Computed values

* Si(111) with one H atom bonded to every first-layer Si atom, reaction Si-H* + SiMe3(NMe2) → Si-SiMe3* + HNMe2 (ligand exchange on a hydrogen-ended surface), in-plane supercell area 1.15 nm²: r2SCAN+rVV10 (remark: not checked against measurements) pre-reaction adsorption energy, negative when bound -0.38 eV, reaction energy from separated reactants to separated products 0.18 eV, reaction energy excluding product desorption (separated reactants to adsorbed products) -0.15 eV, desorption energy of the volatile product 0.33 eV
* amorphous SiO2 surface with an OH density of 4.1 nm⁻², etch step (*O)Si(OH)3 + H2O(g) → *OH + Si(OH)4(g) (H2O breaking the last Si-O back bond; once the site has reacted with 1 H2O), starting geometry around one Si atom: Si-O bonds of 1.61, 1.62, 1.63 and 1.64 Å, in a cell of 1.45 nm²: r2SCAN+rVV10 (remark: not checked against measurements; one patch of a glass that a learned potential made; one site of one small amorphous model; the surface is metastable, as it has a lower form) binding energy of the reactant on the surface before reaction (negative if bound) -0.79 eV, reaction energy from the separated reactants to the separated products 0.89 eV, best-site net reaction energy including product desorption, relative to the separated reactants 0.75 eV, E(adsorbed products) − E(separated reactants) -0.43 eV, energy to desorb the gaseous product 1.32 eV